Calculated properties

crystal  symmetry  functional  density ρ [g cm⁻³]  E_coh per atom [eV/atom]
hexagonal AlNbO3  P-6m2, #187  r²SCAN  5.50  6.66